When CaNiPdGeSi [P4/nmm] (1 + 1 superlattice) is calculated with PBEsol, the bulk modulus B_0 is 114 GPa. We ran PBEsol on RbKO2 [Aem2] (1 + 1 superlattice) and found that its bulk modulus B_0 is 34 GPa. We ran PET-OMat-S (machine-learned potential) on Ta4ReWMnCr [Pmm2, #25] (1/1 SL) and found that its bulk modulus B_0 is 239 GPa. When SrAgBiS3 [P21/m, #11] is calculated with SevenNet-0+D3(BJ) (machine-learned potential), the bulk modulus B_0 is 48 GPa.